1. wurtzite AlN (P63mc), Hf on Al's site next to a vacancy of Al, charge +1, spin 3/2, about Cs symmetry: PBEsol on HSE06 geometries (remark: the ground state is unsure) net spin on all the Al atoms 0.07 electrons, net spin on all the Hf atoms 0.00 electrons, net spin on all the N atoms 2.93 electrons
2. theta-aluminum oxide (C2/m), complex formed by a Si-for-Al substitution and a Hf-for-Al substitution (Si_Al–Hf_Al), -1 charge state, S = 1/2, on a 4-fold coordinated Al site (mean Al–O distance 1.77 Å) and a 6-fold one (mean Al–O distance 1.93 Å), near-Cs symmetry: PBEsol on HSE06 geometries net spin on all the Al atoms 0.35 electrons, net spin on all the Hf atoms 0.29 electrons, net spin on all the O atoms 0.34 electrons, net spin on all the Si atoms 0.02 electrons